Task: estimate the hybrid DFT (HSE06) result for Hg2Zn4S5Se (R3m) (+2% biaxial strain parallel to (0001)).
Answer: calculated smallest direct gap 1.555 eV, energy relative to the unstrained cell 6.443 meV/atom and mean in-plane stress, positive in tension 2.255 GPa

Task: estimate the DFT (PBEsol) result for Cs2AcLaSe3S (Pm).
Answer: shear modulus (Hill average) 18.52 GPa, Young's modulus (Hill average) 47.05 GPa, highest zone-centre vibration of the computed cell 197.2 cm⁻¹, energy of mixing from Cs2AcLaS4 and Cs2AcLaSe4 in the P2/m structure 5.086 meV/atom, Poisson's ratio (Hill average) 0.270 and longitudinal speed of sound in a polycrystal 3.332 km/s

Task: estimate the hybrid DFT (HSE06) result for Ta5Mo (P4/mmm).
Answer: energy of formation -0.07 eV per atom

Task: estimate the DFT (r2SCAN) result for Ca2La2Ir (P4/mmm).
Answer: energy of formation -0.38 eV per atom

Q: What does hybrid DFT (HSE06) give for ZrSi2O6 (C2/m)?
A: The calculated smallest direct gap is 5.566 eV.

Q: What does RPA@r²SCAN give for Sr2SiO4 (I4/mmm)?
A: The energy of formation is -3.13 eV per atom.
When Sr2SiO4 (phase not stated) is measured, the formation enthalpy is -2304.5 kJ/mol (298 K).

Task: estimate the DFT (r2SCAN) result for ZrZnGa2 (P4/mmm) (at 1.5 gigapascals) (remark: without LO-TO splitting).
Answer: top optical phonon 248 cm⁻¹

Task: estimate the PBEsol+D3 result for BSiPN4 (R3) (+4.5% biaxial (10-10) strain at constant perpendicular cell length).
Answer: energy relative to the unstrained cell 68.26 meV/atom and mean in-plane stress, positive in tension 18.66 GPa

Q: What does vdW-DF give for LiYAuTl (F-43m)?
A: The longitudinal speed of sound in a polycrystal is 3.235 km/s, the transverse speed of sound in a polycrystal is 1.674 km/s and the elastic Debye temperature is 200.5 K.

Task: estimate the DFT-LDA result for In4P2NSb (P3m1).
Answer: density of states within about 0.2 eV of the Fermi level 0.102 states/eV per atom

Q: What does hybrid DFT (HSE06) give for Rh3Zn2Sb (P-3m1) (+3% uniaxial strain parallel to [11-20])?
A: The density of states within about 0.2 eV of the Fermi level is 0.346 states/eV per atom and the uniaxial stress, positive in tension is 6.291 GPa.

Q: What does hybrid DFT (HSE06) give for LaHf2Ni (P4/mmm) (remark: without LO-TO splitting)?
A: The top optical phonon is 141 cm⁻¹.

Task: estimate the DFT (PBEsol) result for AgSnSeF (P4/nmm) (remark: doubtful).
Answer: mean electron mass 0.26 electron masses

Q: What does vdW-DF-C09 give for rhombohedral LaFeO3 (R-3c)?
A: The net moment is 0.70 μB per atom.
Measurements on LaFeO3 (orthorhombic perovskite, Pnma) find a saturation moment per atom of 0.0088 μB (single crystal, in a saturating field, weak ferromagnetic moment of canted antiferromagnet).

Task: estimate the PET-OMat-S (machine-learned potential) result for TiNbRu3Ga (Amm2) (-1.5% uniaxial strain along [001]).
Answer: volume 14.8 Å³ per atom

Task: estimate the DFT (r2SCAN) result for HfZrAg (I4mm).
Answer: resistivity times mean free path, ρλ (in the basal plane) 19.78 10⁻¹⁶ Ω m² and resistivity times mean free path, ρλ (along c) 19.91 10⁻¹⁶ Ω m²

Task: estimate the DFT (r2SCAN) result for Li3Lu2ScTe6 (P-31m).
Answer: lattice constant a 7.300 Å, lattice constant c 7.069 Å, density 6.013 g/cm³ and mean distance to the nearest neighbour 2.985 Å

Task: estimate the DFT (r2SCAN) result for Ca6ZrSe8 (Fm-3m).
Answer: volume 27.2 Å³ per atom

Task: estimate the SevenNet-l3i5 (machine-learned potential) result for Nb2CSb MAX phase (P63/mmc).
Answer: volume 16.4 Å³ per atom

Q: What does PET-MAD-S 1.6 (machine-learned potential) give for Al8Si (I4/mmm)?
A: The lowest optical phonon at the zone centre (negative if imaginary) is 105.1 cm⁻¹.

Task: estimate the SevenNet-l3i5 (machine-learned potential) result for Mg2ScZn6 (P6/mmm) (remark: without LO-TO splitting).
Answer: top optical phonon 189 cm⁻¹

Q: What does DFT (PBEsol) give for SrHfO3 (Cmcm) (-1.5% biaxial strain parallel to (010))?
A: The volume is 13.3 Å³ per atom.

Q: What does DFT (PBEsol) give for BaMgAu2Sn (I-4m2)?
A: The bulk modulus is 64 GPa.

Q: What does SevenNet-l3i5 (machine-learned potential) give for Ti4ZrN4 (I4/m)?
A: The volume is 11.2 Å³ per atom.

Q: What does hybrid DFT (HSE06) give for ZrPtPdZn (F-43m)?
A: The volume is 16.4 Å³ per atom.

Q: What does GW (G0W0@r²SCAN) give for KNaCdTe2 (I-4m2) (cell parameters taken from KNaHgTe2)?
A: The calculated smallest direct gap is 2.139 eV.

Task: estimate the GW (G0W0@HSE06) result for Cs4PI (C2/m).
Answer: calculated band gap 0.74 eV

Q: What does hybrid DFT (HSE06) give for Zr3W (Immm)?
A: The density of states within about 0.2 eV of the Fermi level is 0.725 states/eV per atom and the mean Fermi velocity is 4.620 10⁵ m/s.

Task: estimate the GFN1-xTB (tight binding) result for InN (F-43m) (+1.6% biaxial strain in the (001) plane).
Answer: energy relative to the unstrained cell 2.908 meV/atom and mean in-plane stress, positive in tension 1.643 GPa

Q: What does BEEF-vdW give for In4Sb3Bi (P-43m) (+4.5% biaxial (001) strain at constant perpendicular cell length)?
A: The energy relative to the unstrained cell is 30.34 meV/atom and the mean in-plane stress, positive in tension is 2.540 GPa.

Task: estimate the DFT (r2SCAN) result for SrAg3Ga (I4mm).
Answer: density of states within about 0.2 eV of the Fermi level 0.449 states/eV per atom, Drude plasma energy (mean over directions) 4.631 eV, Drude plasma energy (in the basal plane) 5.036 eV, Drude plasma energy (along c) 3.689 eV, resistivity times mean free path, ρλ (mean over directions) 16.12 10⁻¹⁶ Ω m² and resistivity times mean free path, ρλ (in the basal plane) 13.55 10⁻¹⁶ Ω m²

Q: What does HISS give for Nb2Tl (I4/mmm)?
A: The volume is 19.3 Å³ per atom.